compound & symmetry & functional & mean Ti Bader volume [Å^3] & mean Al Bader volume [Å^3] & mean O Bader volume [Å^3] \\
\hline
Ti6Al2O & Fm-3m & DFT (r2SCAN) & 13.4 & 22.3 & 10.2 \\